Formula, Case, Theory, Remark, ΔE for moving the solute from its most stable bulk Rh site to the segregation site (negative = downhill) [eV]
Mo diffusion along the Σ9 (221)[1-10] symmetric tilt grain boundary in fcc Rh, -, RPBE, the same calculation in r2SCAN missed its lab check, -0.15
Sb diffusion along the coincidence interface of Rh(111) with Al-terminated α-Al2O3(0001), "matched at 3:1 surface cells, rotated by 30°, Al2O3 strained by -2.2% and -2.2%", RPBE, the same calculation in r2SCAN missed its lab check; an idealized interface; the cell's two interfaces act on each other across the thin layer, -0.94
Si diffusion along the coherent interface of Rh(111) with Ru(0001), "matched at 1:1 surface cells, rotated by 0°, Ru strained by -0.6% and -0.6%", DFT-r2SCAN, this method missed its lab check; an idealized interface, 0.05
C diffusion along the coincidence interface of Rh(111) with bcc Ta(110), "matched at 6:5 surface cells, rotated by 19.5°, Ta strained by -0.4% and -2.4%", DFT-r2SCAN, "this method missed its lab check; an idealized interface; metastable, as the host can rebuild around the defect; the defect probably lies lower away from the interface", -0.97
migration of sulfur in the plane of the coincidence interface between Rh(111) and the N-terminated (111) face of TiN, "matched at 16:13 surface cells, rotated by 13.9°, TiN strained by -0.4% and -0.4%", RPBE, the same calculation in r2SCAN missed its lab check; an idealized interface, -1.32
N diffusion along the coincidence interface of Rh(111) with N-terminated WC-type TaN(0001), "matched at 16:13 surface cells, rotated by 13.9°, TaN strained by 1.5% and 1.5%", DFT-PBEsol, the same calculation in r2SCAN missed its lab check; an idealized interface, -0.07